- Gd3Ni6Si2 (space group Im-3m): DFT-r2SCAN average net Bader charge per Gd atom 1.30 e, average net Bader charge per Ni atom -0.49 e, average net Bader charge per Si atom -0.45 e
- ZrRuRhGa (space group No. 216): DFT-r2SCAN average net Bader charge per Zr atom 1.65 e, average net Bader charge per Ru atom -0.91 e, average net Bader charge per Rh atom -1.01 e, average net Bader charge per Ga atom 0.27 e
- Al12Si (space group No. 204): DFT-r2SCAN average net Bader charge per Al atom 0.21 e, average net Bader charge per Si atom -2.51 e
- La3Cu4Ag2 (space group No. 12): DFT-r2SCAN average net Bader charge per La atom 1.45 e, average net Bader charge per Cu atom -0.66 e, average net Bader charge per Ag atom -0.86 e
- NaCuPS4 (space group I4/mcm): DFT-r2SCAN average net Bader charge per Na atom 0.89 e, average net Bader charge per Cu atom 0.71 e, average net Bader charge per P atom 1.55 e, average net Bader charge per S atom -0.79 e
- Li2Pd (space group No. 191): DFT-r2SCAN average net Bader charge per Li atom 0.84 e, average net Bader charge per Pd atom -1.69 e
- CdCN3H6I3 (space group No. 9): r²SCAN+rVV10 average net Bader charge per Cd atom 0.83 e, average net Bader charge per C atom 1.87 e, average net Bader charge per N atom -1.30 e, average net Bader charge per H atom 0.47 e, average net Bader charge per I atom -0.53 e
- LiPrHf2N4 (space group No. 63): DFT-r2SCAN average net Bader charge per Li atom 0.83 e, average net Bader charge per Pr atom 1.93 e, average net Bader charge per Hf atom 2.37 e, average net Bader charge per N atom -1.88 e
- KLiS (space group No. 129): DFT-r2SCAN average net Bader charge per K atom 0.78 e, average net Bader charge per Li atom 0.88 e, average net Bader charge per S atom -1.66 e
- PdPtSn2 (space group No. 11): DFT-r2SCAN average net Bader charge per Pd atom -0.59 e, average net Bader charge per Pt atom -0.96 e, average net Bader charge per Sn atom 0.78 e
- Ta4CoSi (space group No. 97): DFT-r2SCAN average net Bader charge per Ta atom 0.68 e, average net Bader charge per Co atom -1.33 e, average net Bader charge per Si atom -1.38 e
- Sr4Pd2Bi5 (space group No. 10): r²SCAN+rVV10 average net Bader charge per Sr atom 1.39 e, average net Bader charge per Pd atom -0.92 e, average net Bader charge per Bi atom -0.75 e
- Ca2LaIr (space group No. 62): DFT-r2SCAN average net Bader charge per Ca atom 1.18 e, average net Bader charge per La atom 0.42 e, average net Bader charge per Ir atom -2.78 e
- LaCu3Ge (space group No. 63): DFT-r2SCAN average net Bader charge per La atom 1.56 e, average net Bader charge per Cu atom -0.29 e, average net Bader charge per Ge atom -0.70 e
- KTlF4 (space group No. 144): DFT-r2SCAN average net Bader charge per K atom 0.90 e, average net Bader charge per Tl atom 1.97 e, average net Bader charge per F atom -0.72 e
- RhCu3Zn6 (space group P21/m): DFT-r2SCAN average net Bader charge per Rh atom -0.64 e, average net Bader charge per Cu atom -0.16 e, average net Bader charge per Zn atom 0.19 e
- YScRh2 (space group No. 123): DFT-r2SCAN average net Bader charge per Y atom 1.59 e, average net Bader charge per Sc atom 1.59 e, average net Bader charge per Rh atom -1.59 e
- SrRhSi2 (space group No. 63): DFT-r2SCAN average net Bader charge per Sr atom 1.36 e, average net Bader charge per Rh atom -1.47 e, average net Bader charge per Si atom 0.05 e
- BaNd2O4 (space group No. 62): DFT-r2SCAN average net Bader charge per Ba atom 1.52 e, average net Bader charge per Nd atom 2.14 e, average net Bader charge per O atom -1.45 e
- Ca6Ge2N (space group No. 14): DFT-r2SCAN average net Bader charge per Ca atom 1.30 e, average net Bader charge per Ge atom -2.61 e, average net Bader charge per N atom -2.05 e
- HfPd14In (space group No. 123): DFT-r2SCAN average net Bader charge per Hf atom 1.88 e, average net Bader charge per Pd atom -0.20 e, average net Bader charge per In atom 0.89 e
- RbCrGeSe3 (space group No. 11): r²SCAN+rVV10 average net Bader charge per Rb atom 0.81 e, average net Bader charge per Cr atom 1.28 e, average net Bader charge per Ge atom 0.57 e, average net Bader charge per Se atom -0.88 e
- SrCaNi (space group P21/m): r²SCAN+rVV10 average net Bader charge per Sr atom 0.88 e, average net Bader charge per Ca atom 0.78 e, average net Bader charge per Ni atom -1.66 e
- Sr2CuAtO6 (space group No. 87): r²SCAN+U average net Bader charge per Sr atom 1.65 e, average net Bader charge per Cu atom 1.27 e, average net Bader charge per At atom 2.93 e, average net Bader charge per O atom -1.25 e
- ordered CoTe1.5Se0.5 (space group No. 12): r²SCAN+rVV10 average net Bader charge per Co atom 0.20 e, average net Bader charge per Te atom 0.00 e, average net Bader charge per Se atom -0.41 e
- MgVRuRh (space group No. 216): DFT-r2SCAN average net Bader charge per Mg atom 1.59 e, average net Bader charge per V atom 1.15 e, average net Bader charge per Ru atom -1.29 e, average net Bader charge per Rh atom -1.45 e
- C2H8NBr (space group P21/m): r²SCAN+rVV10 average net Bader charge per C atom 0.13 e, average net Bader charge per H atom 0.20 e, average net Bader charge per N atom -1.14 e, average net Bader charge per Br atom -0.74 e
- Ti4Ta2Al3C3 (space group No. 15): DFT-r2SCAN average net Bader charge per Ti atom 1.44 e, average net Bader charge per Ta atom 1.08 e, average net Bader charge per Al atom -0.62 e, average net Bader charge per C atom -2.03 e
- AgCuCr2O4 (space group No. 187): r²SCAN+U average net Bader charge per Ag atom 0.52 e, average net Bader charge per Cu atom 0.60 e, average net Bader charge per Cr atom 1.86 e, average net Bader charge per O atom -1.21 e
- Sr2PdGa2 (space group C2/m): DFT-r2SCAN average net Bader charge per Sr atom 1.31 e, average net Bader charge per Pd atom -1.22 e, average net Bader charge per Ga atom -0.70 e
- Ag2HgCl4 (space group No. 82): r²SCAN+rVV10 average net Bader charge per Ag atom 0.61 e, average net Bader charge per Hg atom 0.90 e, average net Bader charge per Cl atom -0.53 e
- AgTe2S (space group No. 8): r²SCAN+rVV10 average net Bader charge per Ag atom 0.29 e, average net Bader charge per Te atom 0.17 e, average net Bader charge per S atom -0.64 e